Calculated properties

* A-type La2O3, chromium-on-lanthanum substitution (CrLa), ground-state configuration in each charge state: HSE06 (remark: the supercell may bias an open shell's anisotropy; not checked against measurements) transition level above the valence band top at a hydrostatic volume change of -1.5% (+1/0) 2.827 eV, transition level above the valence band top at a hydrostatic volume change of +1.5% (+1/0) 2.890 eV, transition level above the valence band top at -2% biaxial strain in the (001) plane (+1/0) 2.890 eV, transition level above the valence band top at -1% strain under uniaxial stress along [100] in the most favourable orientation (+1/0) 2.798 eV, transition level above the valence band top at +1% strain under uniaxial stress along [100] in the most favourable orientation (+1/0) 2.811 eV
* the gas-phase reaction BMe2Br → BMeBr + Me: a collision-limit estimate on r2SCAN-D4//PBE0-D3(BJ) (remark: not checked against measurements) log10 of an upper bound on the high-pressure rate constant in s⁻¹ (200 °C) -26.0, log10 of an upper bound on the high-pressure rate constant in s⁻¹ (300 °C) -18.2, log10 of an upper bound on the high-pressure rate constant in s⁻¹ (400 °C) -12.7